Calculated properties

C dangling bond with three Si neighbors and an added S atom near the polar 4H-SiC/SiO2 interface, distance from interface 2 0.9 Å, within 4H-SiC, (000-1) C-face in contact with SiO2 by HSE06 hybrid DFT (remark: one site in one model; the site was built around H, so may be tight; a lower structure may be missing; its depth differs with its charge; not checked against measurements) -> passivation reaction energy (negative if exothermic) exchanging atoms with orthorhombic S8 (Fermi level at mid-gap of 4H-SiC) 0.43 eV, passivation reaction energy (negative if exothermic) from H2S, releasing H2 (Fermi level at mid-gap of 4H-SiC) 0.86 eV